DFT results

compound  case  method  computed band gap [eV]
Ga2TeSe  sheet  r2SCAN meta-GGA  1.71